We ran r²SCAN on monoclinic Na₄CuIn₃O₈ (No. 12) and found that its electrons per atom (filled shells, Cu 3d) is 9.1, its band centre from the valence band top (filled shells, Cu 3d) is -2.76 eV, its electrons per atom (filled shells, In 5s) is 0.6, its band centre from the valence band top (filled shells, In 5s) is -4.66 eV, its electrons per atom (filled shells, In 5p) is 0.7 and its band centre from the valence band top (filled shells, In 5p) is -3.04 eV. When monoclinic Ba₄SrAu (No. 11) is calculated with r²SCAN, the magnetisation is 0.025 T and the spin polarisation at Fermi level is 4 %.